A Zn atom (neighbours O at 1.91, 1.99 and 1.99 Å; nearest metal Zn at 2.79 Å; 2.22 Å from the defect) at an O vacancy (charge +1; the missing O was bonded to 3 In and 1 Zn; nearest metals In at 1.9 Å, Zn at 2.2 Å, In at 2.5 Å, In at 2.8 Å and In at 2.9 Å) in a-InGaZnO₄ at a low density of 5.53 g/cm³ was studied in HSE06 on r2SCAN geometries (remark: not checked against measurements; a learned potential made the glass; the isotropic part lacks core polarization; this form is never the stable one in HSE06), where its isotropic ⁶⁷Zn hyperfine coupling constant equals 176 MHz, its smallest-magnitude principal value of the ⁶⁷Zn hyperfine tensor equals 165 MHz, its intermediate-magnitude principal component of the zinc-67 hyperfine interaction equals 169 MHz and its largest-magnitude principal value of the ⁶⁷Zn hyperfine tensor equals 193 MHz.
Within HSE06 on r2SCAN geometries, a Zn atom (neighbours O at 1.88, 1.94, 1.95 and 2.36 Å; nearest metal Ga at 2.96 Å; 4.4 Å from the defect) at an O vacancy (charge +1; the missing O was bonded to 3 Ga; nearest metals Ga at 1.9 Å, Ga at 1.9 Å, Ga at 2.1 Å, Ga at 3.5 Å and Ga at 3.6 Å) in amorphous In-Ga-Zn oxide (In:Ga:Zn = 1:3:2) (remark: not checked against measurements; a learned potential made the glass; the isotropic part lacks core polarization; this form is never the stable one in HSE06) is found to have an isotropic ⁶⁷Zn hyperfine coupling constant of 17.0 MHz, a smallest-magnitude principal value of the ⁶⁷Zn hyperfine tensor of 16.2 MHz, an intermediate-magnitude principal component of the zinc-67 hyperfine interaction of 16.8 MHz and a largest-magnitude principal value of the ⁶⁷Zn hyperfine tensor of 18.0 MHz.
Within LAK on r2SCAN geometries, a Zn atom (neighbours O at 1.91, 1.93, 2.05 and 2.08 Å; nearest metal Zn at 2.92 Å; 4.96 Å from the defect) at an O vacancy holding one H (charge 0; as H on metal; the missing O was bonded to 2 Ga and 2 Zn; nearest metals Ga at 1.8 Å, Zn at 2.6 Å, Zn at 2.8 Å, Zn at 3.3 Å and Ga at 3.4 Å) in amorphous gallium-zinc oxide (1:2 Ga:Zn) (remark: not checked against measurements; a learned potential made the glass; the isotropic part lacks core polarization; this form is never the stable one in HSE06) is found to have an isotropic ⁶⁷Zn hyperfine coupling constant of -9.0 MHz, a smallest-magnitude principal value of the ⁶⁷Zn hyperfine tensor of -8.4 MHz, an intermediate-magnitude principal component of the zinc-67 hyperfine interaction of -8.9 MHz and a largest-magnitude principal value of the ⁶⁷Zn hyperfine tensor of -9.5 MHz.
Within LAK on r2SCAN geometries, a Zn atom (neighbours O at 1.93, 1.94 and 2.00 Å; nearest metal Zn at 2.88 Å; 1.99 Å from the defect) at an O vacancy holding one H (charge 0; as H on metal; the missing O was bonded to 1 Ga and 3 Zn; nearest metals Ga at 1.7 Å, Zn at 2.0 Å, Zn at 2.0 Å, Zn at 2.2 Å and Zn at 3.1 Å) in amorphous gallium-zinc oxide (1:5 Ga:Zn) (remark: not checked against measurements; a learned potential made the glass; the isotropic part lacks core polarization; this form is never the stable one in HSE06) is found to have an isotropic ⁶⁷Zn hyperfine coupling constant of 90.0 MHz, a smallest-magnitude principal value of the ⁶⁷Zn hyperfine tensor of 80.0 MHz, an intermediate-magnitude principal component of the zinc-67 hyperfine interaction of 84.0 MHz and a largest-magnitude principal value of the ⁶⁷Zn hyperfine tensor of 108 MHz.
A Zn atom (neighbours O at 1.91, 1.93, 1.96 and 2.00 Å; nearest metal Ga at 3.10 Å; 7.06 Å from the defect) at an O vacancy holding one H (charge 0; as H on metal; the missing O was bonded to 1 Ga and 3 Zn; nearest metals Zn at 1.7 Å, Zn at 2.0 Å, Ga at 2.2 Å, Zn at 2.3 Å and Ga at 3.3 Å) in amorphous gallium-zinc oxide (1:1 Ga:Zn) was studied in r²SCAN (remark: not checked against measurements; a learned potential made the glass; the isotropic part lacks core polarization; this form is never the stable one in HSE06), where its isotropic ⁶⁷Zn hyperfine coupling constant equals 8.4 MHz, its smallest-magnitude principal value of the ⁶⁷Zn hyperfine tensor equals 7.7 MHz, its intermediate-magnitude principal component of the zinc-67 hyperfine interaction equals 8.0 MHz and its largest-magnitude principal value of the ⁶⁷Zn hyperfine tensor equals 9.5 MHz.
Within HSE06 on r2SCAN geometries, a Zn atom (neighbours O at 1.94, 1.95, 2.05 and 2.27 Å; H at 1.67 Å; nearest metal In at 2.99 Å; 1.67 Å from the defect) at an O vacancy holding two H (charge +1; as two H on metals; the missing O was bonded to 1 In, 1 Ga and 2 Zn; nearest metals In at 1.8 Å, Zn at 2.2 Å, Zn at 2.2 Å, Ga at 2.3 Å and Zn at 3.5 Å) in amorphous In-Ga-Zn oxide (In:Ga:Zn = 2:1:1) (remark: a learned potential made the glass; the structure isn't a minimum in HSE06; the isotropic part lacks core polarization; this form is never the stable one in HSE06) is found to have an isotropic ⁶⁷Zn hyperfine coupling constant of -62.0 MHz, a smallest-magnitude principal value of the ⁶⁷Zn hyperfine tensor of -47.8 MHz, an intermediate-magnitude principal component of the zinc-67 hyperfine interaction of -58.7 MHz and a largest-magnitude principal value of the ⁶⁷Zn hyperfine tensor of -79.4 MHz.
Within HSE06 on r2SCAN geometries, a Zn atom (neighbours O at 1.88, 1.93 and 2.26 Å; H at 1.67 and 1.69 Å; nearest metal Ga at 2.78 Å; 1.67 Å from the defect) at an O vacancy holding two H (charge +1; as two H on metals; the missing O was bonded to 1 In and 3 Zn; nearest metals Zn at 1.8 Å, Zn at 2.1 Å, In at 2.1 Å, Zn at 2.6 Å and Zn at 3.5 Å) in amorphous In-Ga-Zn oxide (In:Ga:Zn = 1:1:2) (remark: a learned potential made the glass; the isotropic part lacks core polarization; this form is never the stable one in HSE06) is found to have an isotropic ⁶⁷Zn hyperfine coupling constant of -74.2 MHz, a smallest-magnitude principal value of the ⁶⁷Zn hyperfine tensor of -61.4 MHz, an intermediate-magnitude principal component of the zinc-67 hyperfine interaction of -67.7 MHz and a largest-magnitude principal value of the ⁶⁷Zn hyperfine tensor of -93.5 MHz.
A Zn atom (neighbours O at 1.96, 2.00, 2.12 and 2.16 Å; H at 1.72 Å; nearest metal Zn at 3.16 Å; 1.72 Å from the defect) at interstitial H (charge 0; as H on metal; nearest metals Zn at 1.7 Å, Zn at 1.7 Å, Ga at 2.5 Å, Zn at 2.9 Å and In at 3.4 Å) in a-In–Ga–Zn–O with cation ratio In:Ga:Zn = 1:3:6 was studied in r²SCAN (remark: a learned potential made the glass; the structure isn't a minimum in HSE06; the isotropic part lacks core polarization; this form is never the stable one in HSE06), where its isotropic ⁶⁷Zn hyperfine coupling constant equals -13.1 MHz, its smallest-magnitude principal value of the ⁶⁷Zn hyperfine tensor equals 4.2 MHz, its intermediate-magnitude principal component of the zinc-67 hyperfine interaction equals -16.9 MHz and its largest-magnitude principal value of the ⁶⁷Zn hyperfine tensor equals -26.7 MHz.